Calculated properties

BaCuZnSn2 [I-4m2] by DFT (r2SCAN) -> Ba 5d PDOS at E_F (states/eV/Ba atom) 0.39, Cu 3d PDOS at E_F (states/eV/Cu atom) 0.12, Zn 3d PDOS at E_F (states/eV/Zn atom) 0.011, Sn 5s PDOS at E_F (states/eV/Sn atom) 0.027, Sn 5p PDOS at E_F (states/eV/Sn atom) 0.44
Rh8SnSb2 [Immm] by DFT (r2SCAN) -> Rh 4d PDOS at E_F (states/eV/Rh atom) 0.63, Sn 5s PDOS at E_F (states/eV/Sn atom) 0.038, Sn 5p PDOS at E_F (states/eV/Sn atom) 0.14, Sb 5s PDOS at E_F (states/eV/Sb atom) 0.016, Sb 5p PDOS at E_F (states/eV/Sb atom) 0.21
CoPdSb6 [C2/m, monoclinic] by r²SCAN+rVV10 -> Co 3d PDOS at E_F (states/eV/Co atom) 0.86, Pd 4d PDOS at E_F (states/eV/Pd atom) 0.35, Sb 5s PDOS at E_F (states/eV/Sb atom) 0.080, Sb 5p PDOS at E_F (states/eV/Sb atom) 0.24
Mg8Au2Sn [Cm, monoclinic] by DFT (r2SCAN) -> Au 5d PDOS at E_F (states/eV/Au atom) 0.030, Sn 5s PDOS at E_F (states/eV/Sn atom) 0.034, Sn 5p PDOS at E_F (states/eV/Sn atom) 0.35
Ti4ZnAlO2 [P-6m2] by DFT (r2SCAN) -> Ti 3d PDOS at E_F (states/eV/Ti atom) 0.63, Zn 3d PDOS at E_F (states/eV/Zn atom) 0.015, Al 3p PDOS at E_F (states/eV/Al atom) 0.044, O 2p PDOS at E_F (states/eV/O atom) 0.062
Y4GaAlO [Cmcm, orthorhombic] by DFT (r2SCAN) -> Y 4d PDOS at E_F (states/eV/Y atom) 0.33, Ga 4s PDOS at E_F (states/eV/Ga atom) 0.013, Ga 4p PDOS at E_F (states/eV/Ga atom) 0.24, Al 3p PDOS at E_F (states/eV/Al atom) 0.30, O 2p PDOS at E_F (states/eV/O atom) 0.020
ZrTi2Ni2Pd2As4 [Pm, monoclinic] by DFT (r2SCAN) -> Zr 4d PDOS at E_F (states/eV/Zr atom) 0.19, Ti 3d PDOS at E_F (states/eV/Ti atom) 0.39, Ni 3d PDOS at E_F (states/eV/Ni atom) 0.18, Pd 4d PDOS at E_F (states/eV/Pd atom) 0.065, As 4s PDOS at E_F (states/eV/As atom) 0.004, As 4p PDOS at E_F (states/eV/As atom) 0.070
SrCa4Ir [Immm] by DFT (r2SCAN) -> Sr 4d PDOS at E_F (states/eV/Sr atom) 1.11, Ca 3d PDOS at E_F (states/eV/Ca atom) 0.45, Ir 5d PDOS at E_F (states/eV/Ir atom) 0.30
Pd3Ag2As2 [C2/m, monoclinic] by DFT (r2SCAN) -> Pd 4d PDOS at E_F (states/eV/Pd atom) 0.22, Ag 4d PDOS at E_F (states/eV/Ag atom) 0.046, As 4s PDOS at E_F (states/eV/As atom) 0.045, As 4p PDOS at E_F (states/eV/As atom) 0.45
La6InGe2 [Immm, orthorhombic] by DFT (r2SCAN) -> La 5d PDOS at E_F (states/eV/La atom) 0.90, La 4f PDOS at E_F (states/eV/La atom) 0.075, In 5s PDOS at E_F (states/eV/In atom) 0.023, In 5p PDOS at E_F (states/eV/In atom) 0.22, Ge 4s PDOS at E_F (states/eV/Ge atom) 0.006, Ge 4p PDOS at E_F (states/eV/Ge atom) 0.15
Ca2HfTaAs4 [P2/m, monoclinic] by DFT (r2SCAN) -> Ca 3d PDOS at E_F (states/eV/Ca atom) 0.12, Hf 5d PDOS at E_F (states/eV/Hf atom) 0.42, Ta 5d PDOS at E_F (states/eV/Ta atom) 1.11, As 4s PDOS at E_F (states/eV/As atom) 0.006, As 4p PDOS at E_F (states/eV/As atom) 0.12
Sc2Ni2Ge [C2/c, monoclinic] by DFT (r2SCAN) -> Sc 3d PDOS at E_F (states/eV/Sc atom) 0.68, Ni 3d PDOS at E_F (states/eV/Ni atom) 0.39, Ge 4s PDOS at E_F (states/eV/Ge atom) 0.022, Ge 4p PDOS at E_F (states/eV/Ge atom) 0.34
L21 Fe2MnSi by DFT (r2SCAN) -> Fe 3d PDOS at E_F (states/eV/Fe atom) 0.81, Mn 3d PDOS at E_F (states/eV/Mn atom) 0.52, Si 3p PDOS at E_F (states/eV/Si atom) 0.090
Ca3La3YS8 [R-3m] by r²SCAN+rVV10 -> Ca 3d PDOS at E_F (states/eV/Ca atom) 0.26, La 5d PDOS at E_F (states/eV/La atom) 0.81, La 4f PDOS at E_F (states/eV/La atom) 0.094, Y 4d PDOS at E_F (states/eV/Y atom) 0.25, S 3p PDOS at E_F (states/eV/S atom) 0.043
RhIr2Pt6 [Fmmm, orthorhombic] by DFT (r2SCAN) -> Rh 4d PDOS at E_F (states/eV/Rh atom) 1.66, Ir 5d PDOS at E_F (states/eV/Ir atom) 1.92, Pt 5d PDOS at E_F (states/eV/Pt atom) 1.13
Rh2Cu3Zn3 [Pmmm, orthorhombic] by DFT (r2SCAN) -> Rh 4d PDOS at E_F (states/eV/Rh atom) 0.49, Cu 3d PDOS at E_F (states/eV/Cu atom) 0.068, Zn 3d PDOS at E_F (states/eV/Zn atom) 0.007